Formula & Space group & System & Method & Remark & Electron affinity [eV] & measured \\
\hline
ordered HfS0.5Te1.5 & C2/m & two-dimensional structure, 3 layers thick & HSE12 & doubtful & 4.7 & - \\
nickel(II) selenide (NiSe) & P6_3/m & (0001) surface, 3.7 Å thick film & DFT-PBEsol & - & 4.9 & - \\
MgHg2Zn2Te5 & Imm2 & (100) surface, 8.9 Å thick film & HISS & - & 3.8 & - \\
YCuS2 & P3m1 & (11-20) surface, 7.7 Å thick film & DFT (r2SCAN) & - & 2.7 & - \\
BiAlTe3 & P2_1/m & (001) surface, 21.4 Å thick film & r2SCAN+D3(BJ)-ATM & - & 4.0 & - \\
MgPb3S2Se2 & R-3m & (10-10) surface, 4.7 Å film & r2SCAN+rVV10 & - & 3.1 & - \\
BaMgSnAs2 & Cmc2_1 & (100) surface, 9.1 Å thick film & DFT-PBEsol & - & 2.8 & - \\
W2S3Se & Pc & sheet, 2 layers & vdW-DF3-opt2 & doubtful & 3.7 & - \\
CdHg4Se2Te3 & R3m & (11-20) surface, 6.8 Å thick film & DFT (r2SCAN) & - & 4.3 & - \\
Ag2SiTe3 & P2_1/c & (010) surface, 7.3 Å thick film & DFT (r2SCAN) & - & 4.6 & - \\
ordered Cs0.25Rb0.75Au & R-3m & (11-20) surface, 11.5 Å thick film & AM05 & - & 2.2 & - \\
CdTe & Pnma & (001) surface, 15.3 Å film & DFT-PBEsol & - & 4.3 & CdTe (zinc blende, F-43m): electron affinity 4.28 eV (300 K) \\
HfTiSnS6 & R3 & sheet, 1 layer & DFT (LDA) & doubtful & 6.2 & - \\
Ca6SeTe5 & C2/m & (010) surface, 19.8 Å thick film & HISS & - & 2.7 & - \\
NaTbSe2 & R-3m & (11-20) surface, 8.2 Å thick film & DFT-PBEsol & - & 4.1 & - \\
YMoN3 & P2_1/m & (010) surface, 3.6 Å thick film & hybrid DFT (HSE06) & - & 2.4 & - \\
AlPSiS & P3m1 & two-dimensional structure, 2 layers thick & r2SCAN+D3(BJ)-ATM & doubtful & 5.2 & - \\
Li3Tl2Br5 & C2/m & (010) surface, 6.3 Å thick film & hybrid DFT (HSE06) & - & 2.6 & - \\
Zr2NiS4 & Cm & (010) surface, 5.5 Å thick film & SG4 & - & 4.4 & - \\
GaNbO4 & Pnc2 & (110) surface, 8.5 Å film & TASK & - & 4.4 & - \\
KHBr2 & I4/mcm & (100) surface, 10.9 Å thick film & DFT (LDA) & - & 2.7 & - \\
Na2CrF4 & P2_1/c & (010) surface, 4.7 Å thick film & DFT-PBEsol & - & 1.8 & - \\
corundum-type indium sesquioxide & R-3c & (11-20) surface, 5.5 Å thick film & HISS & - & 5.0 & In2O3 (Ia-3): electron affinity 4.5 eV \\
NiBiSe & P2_13 & (001) surface, 6.1 Å thick film & HISS & - & 4.5 & - \\